DFT results

r2SCAN meta-GGA gives Sn-119 Moessbauer spectrometry of Er-Ag-Sn compound ErAgSn in P6̄2m, hexagonal a site-averaged isomer shift δ_IS (CaSnO₃ or SnO₂ reference) of 1.71 mm/s. r2SCAN meta-GGA gives wurtzite-stannite HgCu₂GeS₄ in Pmn2₁, orthorhombic an effective electron mass in the c direction of 0.11 m_0, an electron effective mass along a of 0.12 m_0 and an effective mass of electrons along the crystallographic b axis of 0.13 m_0. r2SCAN meta-GGA gives BaAgMnSe3 in P21/m an E_f of -1.1 eV/atom. r2SCAN meta-GGA predicts that lanthanum rhodium gold nitride (La₈Rh₃Au₃N) in R3̄m, rhombohedral has a cell volume per atom of 29 Å³/atom. r²SCAN+rVV10 predicts that Mo₃WTe₂Se₆ in P3m1, trigonal has an avg. Bader charge (W) of 1.19 e, an avg. Bader charge (Mo) of 0.92 e, an avg. Bader charge (Te) of -0.29 e and an avg. Bader charge (Se) of -0.56 e. r²SCAN+rVV10 predicts that cesium silver barium bromide (Cs₃Ag₂BaBr₉) in P3̄m1, trigonal has a resistivity–mean free path product along the worst axis of 147 ×10⁻¹⁶ Ω m². r2SCAN meta-GGA gives Sr₂O₂F₂ in C2/m, monoclinic an elastic modulus c11 of 104 GPa, an elastic modulus c12 of 55.6 GPa, an elastic modulus c13 of 47.7 GPa, an elastic modulus c22 of 125 GPa, an elastic modulus c23 of 69.1 GPa and an elastic modulus c33 of 133 GPa. r2SCAN meta-GGA gives strontium nickel palladium arsenide (SrNiPdAs₂) in P4/nmm, tetragonal a free-carrier plasma frequency of 4.02 eV, a Fermi velocity v_F (rms) of 4.49 ×10⁵ m/s, a ρλ of 15.9 ×10⁻¹⁶ Ω m², a minimum plasma energy ħω_p of 1.51 eV, a largest principal value of ω_p of 4.80 eV and a product of bulk resistivity and mean free path (ρ_0λ) along the optimal axis of 11.3 ×10⁻¹⁶ Ω m². r2SCAN meta-GGA predicts that the Sc-Ni-Ru-Ga compound Sc₄Ni₂RuGa in R3̄m, rhombohedral has an avg. Bader charge (Sc) of 1.49 e, an avg. Bader charge (Ni) of -1.31 e, an avg. Bader charge (Ru) of -1.94 e and an avg. Bader charge (Ga) of -1.39 e. r²SCAN+rVV10 gives sodium plutonium selenide (Na₂PuSe₃) in C2/m, monoclinic a calculated band-gap energy of 0.5 eV. r2SCAN meta-GGA gives potassium gold mercury oxide (K₆Au₂HgO) in C2/m, monoclinic a Bader volume averaged over K sites of 26.6 Å³, a Bader volume averaged over Au sites of 53.0 Å³, a Bader volume averaged over Hg sites of 48.4 Å³ and a Bader volume averaged over O sites of 25.8 Å³. r2SCAN meta-GGA gives the V-Ni-Sn compound V₂Ni₉Sn in P4/mmm, tetragonal a calculated band-gap energy of 0.0 eV. r²SCAN+U predicts that scandium neptunium oxide (Sc₄Np₄O₁₁) in Pm, monoclinic has a number of electrons in occupied 3d states per Sc atom of 1.2, a Sc 3d-band center vs. VBM (occupied states) of -5.58 eV, a number of electrons in occupied 6d states per Np atom of 1.3, a Np 6d-band center vs. VBM (occupied states) of -5.36 eV, a number of electrons in occupied 5f states per Np atom of 4.2 and a Np 5f-band center vs. VBM (occupied states) of -1.40 eV. r²SCAN+rVV10 predicts that La8Ir3Te4Se in R-3m has a cell volume per atom of 31 Å³/atom. r²SCAN+rVV10 gives Al₂Si₂O₉H₄ in Cc, monoclinic an E_above_hull of 9 meV/atom, a cohesive energy per atom of 5.53 eV/atom and a density of 2.66 g/cc. In experiments on Al2Si2O9H4 (Cc), the density is 2.59 g/cm³ (dickite). r²SCAN+rVV10 gives Zr₂Sb₂S₇ in Imm2, orthorhombic an E_f of -1.0 eV/atom. r2SCAN meta-GGA gives the Sr-Cu-Zn-Al compound Sr₂Cu₃ZnAl₄ in P4̄m2, tetragonal an ε″ (interband, 0.5 eV) of 54, an ε″ (interband, 0.75 eV) of 36, an ε″ (interband, 1 eV) of 26, an ε″ (interband, 1.25 eV) of 23, an ε″ (interband, 1.5 eV) of 19 and an ε″ (interband, 2 eV) of 11. r2SCAN meta-GGA gives calcium rhodium iridium boride (Ca₂RhIr₄B₄) in Fmmm, orthorhombic a 450 nm reflectance of 43 %, a 550 nm reflectance of 48 %, a 633 nm reflectance of 49 % and a 650 nm reflectance of 49 %. r²SCAN+rVV10 gives C₃₀H₂₆F₈N₄O₂ in P1̄, triclinic an avg. Bader charge (C) of 0.26 e, an avg. Bader charge (H) of 0.13 e, an avg. Bader charge (O) of -1.20 e, an avg. Bader charge (N) of -0.82 e and an avg. Bader charge (F) of -0.68 e. r2SCAN meta-GGA predicts that Nb5Ge in Cmmm has a cell volume per atom of 17 Å³/atom. r2SCAN meta-GGA gives InBa₂O₃Cl in P4/nmm, tetragonal a Bader volume averaged over Ba sites of 24.1 Å³, a Bader volume averaged over In sites of 12.2 Å³, a Bader volume averaged over O sites of 15.1 Å³ and a Bader volume averaged over Cl sites of 29.6 Å³. r2SCAN meta-GGA predicts that MnFePd14 in P4/mmm has a nearest-neighbour Fe–Pd distance of 2.71 Å, a shortest Pd–Pd distance of 2.72 Å and a nearest-neighbour Mn–Pd distance of 2.73 Å. r²SCAN+rVV10 predicts that RbPbAsCl6 in P312 has an E_above_hull of 103 meV/atom, a cohesive energy per atom of 2.98 eV/atom, a density of 3.29 g/cc and a ΔE_f with SOC of -1.290 eV/atom. r²SCAN+rVV10 shifted to the HSE06 gap gives potassium sodium indium bromide (K₂NaInBr₄) in P2/m, monoclinic a n(589 nm) at 8° from the a axis of 1.88, a refractive index n_b at 589 nm of 1.88 and a principal refractive index at 589 nm (axis nearly normal to the ab plane) of 1.90. r²SCAN+rVV10 gives Zn2GaTe4 in I-42m a number of electrons in occupied 3d states per Zn atom of 10, a DOS-weighted average of E − E_F over occupied Zn 3d states of -6.76 eV, a number of electrons in occupied 4s states per Ga atom of 1.2, a DOS-weighted average of E − E_F over occupied Ga 4s states of -6.87 eV, a number of electrons in occupied 4p states per Ga atom of 1.9 and a number of electrons in occupied 5s states per Te atom of 1.8. r²SCAN+U predicts that strontium iron scandium oxide (Sr₃FeScO₆) in R3̄c, rhombohedral has an elastic modulus c11 of 209 GPa, an elastic modulus c12 of 76.7 GPa, an elastic modulus c13 of 47.7 GPa, an elastic modulus c33 of 301 GPa, an elastic modulus c44 of 54.3 GPa and an elastic modulus c14 of 7.9 GPa. r²SCAN+rVV10 gives RbMnScSe3 in Cmcm an E_f of -1.6 eV/atom. r2SCAN meta-GGA gives Y6Mg23Si in Fm-3m an Y 4d contribution to N(E_F) in states per eV per Y atom of 1.18 and a Si 3p contribution to N(E_F) in states per eV per Si atom of 0.11. r2SCAN meta-GGA predicts that Ni3Ir2B2 in C2/m has a resistivity–mean free path product along the worst axis of 12.7 ×10⁻¹⁶ Ω m². r2SCAN meta-GGA gives the Ba-Sr-Pt compound BaSr₂Pt₉ in R3̄m, rhombohedral a bare Drude plasma energy of 3.18 eV, a lowest bare plasma energy over all polarisations of 2.21 eV, a lowest plasmon energy ħω_pl of 22.23 eV, a plasmonic figure of merit −ε′/ε″ at 633 nm of 0.23, an absorptance averaged over the solar spectrum in the opaque limit of 39 % and a fraction of daylight transmitted by a 10-nm-thick film of 21 %. r2SCAN meta-GGA gives the Mg-Bi compound Mg₇Bi in P6̄m2, hexagonal a free-carrier plasma frequency of 5.20 eV, a Fermi velocity v_F (rms) of 7.86 ×10⁵ m/s, a ρλ of 15.0 ×10⁻¹⁶ Ω m², a minimum plasma energy ħω_p of 4.63 eV, a largest principal value of ω_p of 6.20 eV and a product of bulk resistivity and mean free path (ρ_0λ) along the optimal axis of 11.3 ×10⁻¹⁶ Ω m². r²SCAN+rVV10 gives potassium sulfide (KS₃) in P2₁/c, monoclinic an energy offset between the first and second valence bands of 0.00 eV.